Within HSEsol+SOC, Lu2Rh5B4 [Fmmm] is found to have a calculated electronic band gap of 0.00 eV.
Within mBEEF, 4H-Ag [P63/mmc] (-1% uniaxial strain parallel to [0001]) is found to have a calculated electronic band gap of 0.00 eV. When unstrained Ag (Fm-3m) is measured, the band gap is 0 eV (a metal, no gap).